DFT results

Crystal & Space group & Theory & Remark & Result & experiment \\
\hline
Cu$_2$GeO$_5$Pd & Cmc2$_1$, No. 36 & r2SCAN & the magnetic order is undecided & largest atomic moment 0.64 μB; magnetisation 0.06 T; size of the spin polarisation at Fermi level 42 %; lead of parallel spins over the best other order -16 meV per magnetic atom & - \\
Ti-Fe-Al compound Ti$_2$FeAl & F-43m, No. 216 & r2SCAN & - & largest atomic moment 2.32 μB; magnetisation 0.20 T; size of the spin polarisation at Fermi level 99 % & - \\
GeIrLi$_2$O$_6$ & P222$_1$, No. 17 & r2SCAN & - & largest atomic moment 0.89 μB; magnetisation 0.00 T; lead of parallel spins over the best other order -208 meV per magnetic atom & - \\
K-In compound K$_5$In$_7$ & P4/mmm, No. 123 & r2SCAN & the magnetic order is undecided & largest atomic moment 0.18 μB; magnetisation 0.02 T; size of the spin polarisation at Fermi level 6 % & - \\
MgCoS2 & I-42d & r2SCAN & - & largest atomic moment 2.30 μB; magnetisation 0.00 T; lead of parallel spins over the best other order -87 meV per magnetic atom & - \\
O$_6$SiTi$_3$ & P-1, No. 2 & r²SCAN+U & - & largest atomic moment 1.14 μB; lead of parallel spins over the best other order -77.1 meV per magnetic atom & - \\
Ti2O3 & I41/amd & r²SCAN+U & - & largest atomic moment 0.57 μB; magnetisation 0.00 T; size of the spin polarisation at Fermi level 0.00 % & - \\
Co$_2$MnSi (cobalt manganese silicide) & Imm2, No. 44 & r2SCAN & - & largest atomic moment 3.17 μB; magnetisation 1.56 T; size of the spin polarisation at Fermi level 31 %; lead of parallel spins over the best other order 33 meV per magnetic atom & Co2MnSi (Heusler, Fm-3m): ordered moment 3.57 μB (for Mn); Co2MnSi (L21, Fm-3m): saturation magnetisation 1.256 T \\
Fe4SiAs3 & P63/mmc & r2SCAN & - & largest atomic moment 2.39 μB; magnetisation 0.01 T; size of the spin polarisation at Fermi level 0.00 %; lead of parallel spins over the best other order -89 meV per magnetic atom & - \\
KCr$_3$O$_8$ (potassium chromium oxide) & P2$_1$/c, No. 14 & r²SCAN+U & - & largest atomic moment 2.32 μB; magnetisation 0.00 T; lead of parallel spins over the best other order -16 meV per magnetic atom & - \\
CaFeMoO$_4$ (calcium iron molybdenum oxide) & Pmc2$_1$, No. 26 & r²SCAN+U & - & largest atomic moment 3.96 μB; magnetisation 0.00 T; lead of parallel spins over the best other order -135 meV per magnetic atom & - \\
Ti$_2$MoTe$_4$ (titanium molybdenum telluride) & P2$_1$/m, No. 11 & r2SCAN & the magnetic order is undecided & largest atomic moment 1.32 μB; magnetisation 0.00 T; size of the spin polarisation at Fermi level 0.00 %; lead of parallel spins over the best other order -14.2 meV per magnetic atom & - \\
Bi$_3$Ir$_3$O$_{14}$RhZr & C2/m, No. 12 & r2SCAN & the magnetic order is undecided & largest atomic moment 0.07 μB; magnetisation 0.02 T; size of the spin polarisation at Fermi level 9 %; lead of parallel spins over the best other order 1 meV per magnetic atom & - \\
FeMo$_2$O$_4$ (iron molybdenum oxide) & Ima2, No. 46 & r2SCAN & - & largest atomic moment 3.22 μB; magnetisation 0.00 T; lead of parallel spins over the best other order -482 meV per magnetic atom & - \\
Cu$_3$ZnO$_4$ (copper zinc oxide) & P4$_2$/mmc, No. 131 & r²SCAN+rVV10 & - & largest atomic moment 0.60 μB; magnetisation 0.00 T; lead of parallel spins over the best other order -32 meV per magnetic atom & - \\
Y-Fe-Ru compound Y$_2$FeRu & I4/mmm, No. 139 & r2SCAN & - & largest atomic moment 3.01 μB; magnetisation 0.00 T; size of the spin polarisation at Fermi level 0.00 %; lead of parallel spins over the best other order -59 meV per magnetic atom & - \\
chromium vanadate & P2/c, No. 13 & r²SCAN+U & - & largest atomic moment 2.34 μB; magnetisation 0.00 T; lead of parallel spins over the best other order -4 meV per magnetic atom & CrVO4 (CrVO4 type, Cmcm): ordered moment 2.1 μB (for Cr, neutron diffraction) \\
NiCoTe$_3$ (nickel cobalt telluride) & Cmc2$_1$, No. 36 & r²SCAN+rVV10 & the magnetic order is undecided & largest atomic moment 0.96 μB; magnetisation 0.12 T; size of the spin polarisation at Fermi level 21 %; lead of parallel spins over the best other order 3 meV per magnetic atom & - \\
Fe3B2 & P4/mbm & r2SCAN & - & largest atomic moment 2.68 μB; magnetisation 1.90 T; size of the spin polarisation at Fermi level 32 %; lead of parallel spins over the best other order 125 meV per magnetic atom & - \\
YFeSi (yttrium iron silicide) & P4/nmm, No. 129 & r2SCAN & - & largest atomic moment 2.76 μB; magnetisation 0.63 T; size of the spin polarisation at Fermi level 20 %; lead of parallel spins over the best other order 7 meV per magnetic atom & - \\
Fe$_2$Ni$_2$PdAs$_4$ (iron nickel palladium arsenide) & Cm, No. 8 & r²SCAN+rVV10 & the magnetic order is undecided & largest atomic moment 2.83 μB; magnetisation 0.45 T; size of the spin polarisation at Fermi level 10 %; lead of parallel spins over the best other order 0.0 meV per magnetic atom & - \\
MnFe$_3$F$_{10}$ (manganese iron fluoride) & P1, No. 1 & r²SCAN+U & - & largest atomic moment 4.14 μB; magnetisation 0.00 T; lead of parallel spins over the best other order -86 meV per magnetic atom & - \\
O$_{24}$Si$_5$V$_{12}$ & C2, No. 5 & r²SCAN+U & - & largest atomic moment 2.13 μB; magnetisation 0.00 T; lead of parallel spins over the best other order -237 meV per magnetic atom & - \\
Nb-Cr-In compound Nb$_3$Cr$_2$In & Pmma, No. 51 & r2SCAN & - & largest atomic moment 2.36 μB; magnetisation 0.00 T; size of the spin polarisation at Fermi level 0.00 % & - \\
NiGaF$_5$ (nickel gallium fluoride) & P2$_1$2$_1$2, No. 18 & r²SCAN+U & - & largest atomic moment 1.75 μB; magnetisation 0.00 T; lead of parallel spins over the best other order -16 meV per magnetic atom & - \\
Mn$_5$Fe$_5$Si$_6$ (manganese iron silicide) & Amm2, No. 38 & r2SCAN & - & largest atomic moment 3.23 μB; magnetisation 1.48 T; size of the spin polarisation at Fermi level 45 %; lead of parallel spins over the best other order 20 meV per magnetic atom & - \\
Cr-Ru-Al compound CrRuAl$_3$ & Cmmm, No. 65 & r2SCAN & - & largest atomic moment 3.18 μB; magnetisation 0.00 T; size of the spin polarisation at Fermi level 0.00 %; lead of parallel spins over the best other order -136 meV per magnetic atom & - \\
Mn2AlGe2 & Cm & r2SCAN & - & largest atomic moment 3.81 μB; magnetisation 0.00 T; size of the spin polarisation at Fermi level 0.00 %; lead of parallel spins over the best other order -17 meV per magnetic atom & - \\
Sr$_6$C (strontium carbide) & C2/m, No. 12 & r2SCAN & the magnetic order is undecided & largest atomic moment 0.08 μB; magnetisation 0.02 T; size of the spin polarisation at Fermi level 3 % & - \\
Mg3Co2 & P4132 & r2SCAN & - & largest atomic moment 1.76 μB; magnetisation 0.47 T; size of the spin polarisation at Fermi level 23 %; lead of parallel spins over the best other order 64 meV per magnetic atom & - \\
MgFeAg2 & Cmcm & r2SCAN & the magnetic order is undecided & largest atomic moment 2.95 μB; magnetisation 0.49 T; size of the spin polarisation at Fermi level 27 %; lead of parallel spins over the best other order 0.0 meV per magnetic atom & - \\
ZrCoNi$_2$P (zirconium cobalt nickel phosphide) & Pmmn, No. 59 & r²SCAN+rVV10 & the magnetic order is undecided & largest atomic moment 1.75 μB; magnetisation 0.35 T; size of the spin polarisation at Fermi level 29 %; lead of parallel spins over the best other order 1 meV per magnetic atom & - \\